Computed values

Formula & Space group & System & Functional & Remark & Result \\
\hline
amorphous In-Ga-Zn oxide (In:Ga:Zn = 2:1:2) & - & Zn atom (bonded to 4 O; 2.87 Å from the defect) at interstitial H (charge +1; as a hydroxyl; nearest metals Zn at 2.4 Å, In at 2.7 Å, In at 2.7 Å, In at 2.8 Å and Zn at 2.9 Å) & r2SCAN meta-GGA & such values missed their lab check; a learned potential made the glass & nuclear quadrupole coupling constant C_Q of ⁶⁷Zn -26.2 MHz; asymmetry η_Q of the quadrupole coupling tensor 0.18 \\
bixbyite In2O3 & Ia-3 & C on O's site next to Ti on In's site, charge +2, spin 1/2, on the In site with 6 O at a mean 2.19 Å, about C1 symmetry, nucleus: O with 4 In at 2.11 to 2.25 Å, 3.45 Å from the atom with the most spin & DD-PBE0 on HSE06 geometries & - & a_iso(¹⁷O) -9.94 MHz; A_dip(¹⁷O) (A∥ = A_iso + 2A_dip) -3.78 MHz; ¹⁷O quadrupolar coupling constant C_Q 1.79 MHz; spin-up minus spin-down electron count in the atom's Voronoi cell 0.024 electrons \\
hexagonal La2O3 & P-3m1, #164 & Ni(La) center, charge +1, spin 2, about Cs symmetry, nucleus: La with 7 O at 2.37 to 2.76 Å, 3.93 Å from the atom with the most spin, mean of 2 alike & PBEsol on HSE06 geometries & hardly checked against measurements for such a metal; a lower, rearranged state exists; the isotropic part lacks core polarization & ¹³⁹La isotropic hyperfine coupling constant 5.23 MHz; b(¹³⁹La) (A∥ = a_iso + 2b) 1.69 MHz \\
bare zinc-blende ZnS(110) & - & C atom (bonded to H and 2 C; one of 5 alike) of intact adsorbed aniline, at a coverage of 0.82/nm² & HSE06 ΔSCF on r2SCAN+rVV10 geometries & not checked against measurements & C 1s BE shift vs. C bound to H and 2 C in aniline vapor, averaged over 5 such atoms 0.23 eV \\
Ta3B4 & Immm & - & LAK & not checked against measurements & areal ballistic conductance for transport normal to the (001) plane 0.608 ×10¹⁵ S/m²; areal ballistic conductance for transport normal to the (100) plane 0.794 ×10¹⁵ S/m²; areal ballistic conductance for transport normal to the (010) plane 0.703 ×10¹⁵ S/m²; areal ballistic conductance for transport normal to the (110) plane 0.715 ×10¹⁵ S/m²; areal ballistic conductance for transport normal to the (101) plane 0.787 ×10¹⁵ S/m²; areal ballistic conductance for transport normal to the (011) plane 0.698 ×10¹⁵ S/m² \\
a-In–Ga–Zn–O with cation ratio In:Ga:Zn = 10:1:1 & - & O atom (neighbours In at 2.07 Å (which has 5 O), In at 2.18 Å (6 O), In at 2.18 Å (6 O); 1.93 Å from the defect) at an O vacancy (charge +2; the missing O was bonded to 4 In; nearest metals In at 2.1 Å, In at 2.2 Å, In at 2.5 Å, In at 2.7 Å and In at 3.0 Å) & HSE06 ΔSCF on r2SCAN geometries & not checked against measurements; a learned potential made the glass; includes a lasting rearrangement of the glass; without the cell's charged background, about 0.2 eV higher per unit of positive charge & O 1s XPS binding energy shift vs. the mean over O atoms in the defect-free film -0.55 eV \\
bare monoclinic HfO2(001) & - & surface Hf atom (bonded to 5 O, and to N of the adsorbate; 0.9 Å below the adsorbate-free surface's top heavy atom) beside intact adsorbed N2O, coverage 0.95 per nm² & PBEsol ΔSCF on r2SCAN+rVV10 geometries & its lab check passed, but had no case like this; the surface is metastable, as it has a lower form; less sure for a transition metal in a compound & Hf 4f7/2 core-level shift with respect to the substrate line 0.31 eV \\
alpha-Al2O3 & R-3c & Ca on Al's site next to Ge on Al's site, charge +1, spin 1/2, about C1 symmetry, nucleus: Ca with 6 O at 2.06 to 2.37 Å, part of the defect, 4.08 Å from the atom with the most spin & r2SCAN on HSE06 geometries & - & quadrupole coupling constant e²qQ/h of ⁴³Ca -5.32 MHz; spin-up minus spin-down electron count in the atom's Voronoi cell 0.015 electrons \\
gaseous RhH(CH2CHCH2)(PH2)(CO)2 & - & - & ωB97X-D3(BJ) & a species has a lower, rearranged form & μ 3.23 D \\
SF6 adsorbed on GaN(0001), with OH on three in four of the top Ga atoms and H2O on the rest & - & coverage 0.95 per nm², intact & r2SCAN+rVV10 & the slab has an unscreened polarization field; the surface is metastable, as it has a lower form & slab deformation energy 0.00 eV; E_def(adsorbate) 0.00 eV; adsorbate-slab interaction energy, excluding deformation energies -0.24 eV; change in nonlocal dispersion energy on adsorption -0.18 eV \\
AlN & - & As(N) center, overall spin moment 1 μB when the defect charge is +3, 2 μB when it is +2 & r2SCAN meta-GGA & the spin is unsure; a lower electronic state was found; one charge would lose its carrier to a band; such values missed their lab check & Franck–Condon energy E_FC in final charge state +3, from the ground-state geometry of initial charge state +2 0.60 eV; Franck–Condon energy E_FC in final charge state +2, from the ground-state geometry of initial charge state +3 2.66 eV \\
reaction Ir(Me-amd)(CO)2* → Ir(CO)2* + Me-amd* on Ir(111) precovered with 5.6 NH per nm² & - & 1.61 nm² cell, Me-amd: N,N'-dimethylacetamidinate & rev-vdW-DF2 & this method missed its lab check on clean surfaces' barriers; the layer has a lower arrangement that the search missed; the layer rearranges into a higher form than its reference, and a lower one may exist; the search may have missed a lower arrangement of the layer & activation energy from the adsorbed reactant 0.40 eV; apparent activation energy relative to the gas-phase reactant -2.03 eV; transition-state energy relative to that on the clean surface, both referenced to the gas phase 1.05 eV \\
non-crystalline In-Ga oxide of metal composition In:Ga = 1:1 & - & In atom (neighbours O at 2.08, 2.16, 2.17, 2.17, 2.32 and 2.32 Å; nearest metal Ga at 3.02 Å; 3.78 Å from the defect) at interstitial H (charge +1; as a hydroxyl; nearest metals In at 2.4 Å, Ga at 2.4 Å, Ga at 2.5 Å, In at 2.6 Å and In at 3.8 Å) & r2SCAN ΔSCF & not checked against measurements; a learned potential made the glass; without the cell's charged background, about 0.2 eV higher per unit of positive charge & In 3d XPS binding energy shift vs. the mean over In atoms in the defect-free film 0.17 eV \\
Cu diffusion along the coincidence interface of Ru(0001) with Al-terminated α-Al2O3(0001) & - & matched at 3:1 surface cells, rotated by 30°, Al2O3 strained by -1.6% and -1.6% & RPBE & the same calculation in r2SCAN missed its lab check; an idealized interface; the cell's two interfaces act on each other across the thin layer & energy of substitutional Cu relative to the lowest-energy Cu configuration there 0.00 eV; relative energy of the substitutional Cu–vacancy pair on Ru sites, referenced to the most stable Cu state there 1.01 eV; excess energy of interstitial or interstitialcy Cu over the most favorable Cu state there 2.57 eV \\
interstitial Si near the interface of SiO2 on Si(001) (model 3) & - & 4.2 Å into amorphous SiO2 from interface 1, bonded to 4 O at charge +2 and to 3 O + 1 Si at charge 0 & HISS & one site in one model; the defect moves or rebonds away from this site; the same calculation in HSE06 missed its lab check & ε(+1/0) − E_VBM, Si 0.30 eV \\
the reaction Rh(C2H4)2(Cp)* → Rh(C2H4)(Cp)* + C2H4* on Rh(211) precovered with 1.7 (Cp) per nm² & - & 1.78 nm² cell & harmonic transition-state theory on RPBE//rev-vdW-DF2 & the layer rearranges into a higher form than its reference, and a lower one may exist; the search may have missed a lower arrangement of the layer; may be too fast, as any rise to the separated fragments isn't counted & log10 of the reactive sticking probability at 300 °C, assuming no blocking by the layer -14.3 \\